Calculated properties

Calculations on BaMgO2 (space group P3121) with r²SCAN yield a calculated density of 4.74 g cm⁻³, an energy above the convex hull of competing phases of 55 meV atom⁻¹ and an E_coh of 5.17 eV atom⁻¹. With r²SCAN, we obtain for CdNaSb (space group P4/nmm) a calculated density of 5.16 g cm⁻³, an energy above the convex hull of competing phases of 21 meV atom⁻¹ and an E_coh of 2.00 eV atom⁻¹. Calculations on Ge2O7Pb2Pd (space group C2/c) with r²SCAN yield a calculated smallest direct band-gap energy E_g,dir of 2.15 eV. With r²SCAN, we obtain for BU (space group C2/m) a cell volume per atom of 13.2 Å^3/atom. Calculations on Co3NaO6 (space group C2/m) with r2SCAN+U yield a calculated bandgap of 1.70 eV. With r²SCAN, we obtain for Bi4Pr3Pt3 (space group I-43d) a calculated density of 11.65 g cm⁻³, an energy above the convex hull of competing phases of 61 meV atom⁻¹ and an electronic DOS g(E_F) of 0.67 per eV per atom. Calculations on Cs2V4O9 (space group I-42d) with r2SCAN+U yield a net magnetization of 0.00 μB/atom. Calculations on palladium tetrafluoride (space group I41md) with HSE06 yield a calculated smallest direct band-gap energy E_g,dir of 2.98 eV.